Calculated properties

Li3CrF6 (space group Pna21, no. 33) by r2SCAN+U => closest Li–F contact distance 1.86 Å, closest Cr–F contact distance 1.89 Å